Ti dopant at the fcc-Al Σ19[11̄0](331) STGB, area per solute atom of 0.87 nm²; r2SCAN (remark: only its sign was checked against measurements; may depend on the cell's size); free-surface minus interface segregation energy per solute atom (Rice-Wang, negative = embrittling), with the most stable site on either fracture surface: -0.06 eV; areal change in separation energy caused by the solute, for the most favorable site on either fracture surface: -0.01 J/m2
Mo diffusion along the Σ5(210)[001] STGB in fcc Ir; RPBE (remark: the same calculation in r2SCAN missed its lab check); segregation energy referenced to the solute's lowest-energy site in bulk Ir (negative values favor segregation): -0.08 eV
CH₂CH₂I on PF₃-precovered Ru(0001) (2.9 PF₃/nm²), 1.02 nm² of surface per periodic cell; rev-vdW-DF2 (remark: an adsorbed state may be short-lived); sum of net atomic Bader charges over the adsorbate: -0.04 e; work-function difference between the surface with and without the adsorbate: -0.67 eV; top harmonic vibrational frequency of the adsorbed species: 3084 1/cm
reaction MoH2Cp2* + O* → MoH2(Cp)* + cyclo[CH(O)CHCHCHCH]* on Mo(321); harmonic transition-state theory on optB88-vdW//rev-vdW-DF2 (remark: the same calculation in rev-vdW-DF2 missed its lab check on barriers; the path's real top is probably higher; only an estimate, as no saddle converged); lg(k_rev/s⁻¹) at 300 °C, site-normalised, unit coverages: -3.2